Sr5Sn3 (P63/mcm); DFT-r2SCAN (remark: the magnetic order is undecided); magnetic moment: 0.05 μB per atom
CrNi6Ga (P4/mmm); DFT-r2SCAN; magnetic moment: 0.17 μB per atom
Sc8InS4 (I4/m); DFT-r2SCAN; magnetic moment: 0.00 μB per atom
LiCaSn (P-6m2); DFT-r2SCAN; magnetic moment: 0.00 μB per atom
Y2Zn2Te (P-6m2); r2SCAN+rVV10; magnetic moment: 0.00 μB per atom
TmMoO4F (P21/c); r2SCAN+rVV10 (remark: 4f moments left out); magnetic moment: 0.00 μB per atom
Ag2ZnSnTeS3 (Cm); DFT-HSE06; magnetic moment: 0.00 μB per atom
Y2SbTe (P4/mmm); DFT-r2SCAN; magnetic moment: 0.00 μB per atom
1T-MoS2; r2SCAN+rVV10; magnetic moment: 0.00 μB per atom
Mg2Ge2As3P (C2); DFT-r2SCAN; magnetic moment: 0.00 μB per atom
Li4ThPt2 (P42/mnm); DFT-r2SCAN; magnetic moment: 0.00 μB per atom
Cu2HgSiTeS3 (Cm); DFT-HSE06; magnetic moment: 0.00 μB per atom
AgZnInTe3 (C2221); r2SCAN+rVV10; magnetic moment: 0.00 μB per atom
Ir2BrCl5 (Cm); DFT-r2SCAN; magnetic moment: 0.00 μB per atom
SrMg3SnN4 (Cm); DFT-r2SCAN; magnetic moment: 0.00 μB per atom
NbCuGe (P4/nmm); DFT-r2SCAN; magnetic moment: 0.00 μB per atom
Tm3Ru2Ge3 (Cmcm); DFT-PBEsol (remark: 4f moments left out); magnetic moment: 0.00 μB per atom
ZrPdSb (Pnma); DFT-PBEsol; magnetic moment: 0.00 μB per atom
Sc3Rh5Si2 (P4/mbm); DFT-r2SCAN; magnetic moment: 0.00 μB per atom
trigonal Li2ZrF6; r2SCAN+D4; magnetic moment: 0.00 μB per atom
Ti4ZnIn3 (P4/mmm); DFT-PBEsol; magnetic moment: 0.00 μB per atom
HgSn2Bi2 (I4/mmm); r2SCAN+rVV10; magnetic moment: 0.00 μB per atom
Mg3MnTe4 (I-42m); DFT-r2SCAN; magnetic moment: 0.00 μB per atom
MgBeGe2As4 (I-4); r2SCAN+rVV10; magnetic moment: 0.00 μB per atom